compound & system & functional & remark & change in polarization across the wall (with oxygen staying in its cation tetrahedron) [μC/cm²] \\
\hline
the 180° domain wall on (110) in polar orthorhombic (Pca21) Hf0.5Zr0.5O2 & a twin that exchanges a and b, by the operation (b,-a,-c), cations ordered in planes that alternate along c & r2SCAN meta-GGA & not checked against measurements & 103.7 \\
180° domain wall on (110) in polar orthorhombic (Pca21) HfO$_{2}$ & a twin that exchanges a and b, by the operation (b,-a,-c) & r2SCAN meta-GGA & not checked against measurements & 104.2 \\